Calculated properties

1. Ca3La6BC2Pb3 [C2/m]: DFT (r2SCAN) average volume per atom 28.2 Å³ per atom
2. Cd5Zn2Se7 [R3m], +0.5% biaxial strain in the (0001) plane: Stillinger-Weber (force field) E_strained − E_unstrained 0.498 meV/atom, mean in-plane normal stress in the tension-positive convention 0.609 GPa